{"compound": "MgO", "space_group": "#136", "method": "PBE", "density [g/cm³]": 2.634, "mean NN distance [Å]": 1.969, "cell length a [Å]": 5.558, "length of lattice vector c [Å]": 3.290, "avg. distance from Mg to its 4 NNs [Å]": 1.992, "expt.": "MgO (Fm-3m): density 3.58 g/cm³ (Irtran 5)"}
{"compound": "Al₂CS", "space_group": "#166", "method": "rev-vdW-DF2", "formation energy from the elements [eV/atom]": -0.5}
{"compound": "ZnCd2Hg3S3Te3", "space_group": "Cm", "system": "(010) surface, 13.0 Å film", "method": "HSE06", "calculated energy gap [eV]": 1.3}
{"compound": "TiBiAlRuO₆", "space_group": "#146", "method": "PBE", "conduction-band effective mass [m₀]": 3.40}